Task: estimate the LDA result for TiVSiGe in Pmm2.
Answer: D(E) averaged from about 0.4 eV below to about 0.4 eV above E_F 0.672 states/eV per atom